Calculated properties

Formula & Symmetry & Method & Result \\
\hline
Tl2CrPu3O12 & C2/m & r2SCAN+U & mean atoms-in-molecules (AIM) basin volume for Tl 31.2 Å³; mean atoms-in-molecules (AIM) basin volume for Cr 7.6 Å³; mean atoms-in-molecules (AIM) basin volume for Pu 13.9 Å³; mean atoms-in-molecules (AIM) basin volume for O 13.9 Å³ \\
Gd2SiAt2 & P-3m1, No. 164 & r2SCAN+rVV10 & n-type DOS effective mass 1.3 m0; conduction band effective density of states N_c at 300 K 3.6e+19 cm^-3; spacing of the two lowest conduction bands in the spin channel of the CBM 0.00 eV; hole mass 1.0 m0; valence band DOS mass 1.6 m0; effective density of states in the valence band at 300 K 4.9e+19 cm^-3 \\
InPd7P2 & I4/mmm, No. 139 & r²SCAN & interband part of Im ε(ω) at a photon energy of 3 eV 11; interband part of Im ε(ω) at a photon energy of 5 eV 7.0 \\
Be5Ir & F-43m, No. 216 & r²SCAN & interband part of Im ε(ω) at a photon energy of 3 eV 9.8; interband part of Im ε(ω) at a photon energy of 5 eV 12 \\
TiGeSe6 & C2/m & r2SCAN+rVV10 shifted to the HSE06 gap & refractive index for 589 nm light polarised parallel to the a-axis 3.43; b-axis refractive index at 589 nm 4.75; refractive index at 589 nm normal to the ab plane 4.70 \\
Cu2Te2O5Br2 & P-4, No. 81 & r2SCAN shifted to the HSE06 gap & zero-frequency electronic refractive index 2.09; high-frequency dielectric constant 4.38; n(589 nm) 2.19; long-wavelength birefringence 0.132; birefringence at a wavelength of 589 nm 0.149; Abbe number 12 \\
VKCl2F2 & Cmmm, No. 65 & HSE & computed E_gap 3.16 eV \\
MnMg2N3 & Cmc2_1, No. 36 & r²SCAN & magnetic moment 0.00 μ_B/atom \\